{"formula": "hexagonal Ga₅Ca", "sg": "P6/mmm", "xc": "r²SCAN+rVV10", "bulk modulus [GPa]": 57, "shear modulus [GPa]": 7, "Young's modulus [GPa]": 19}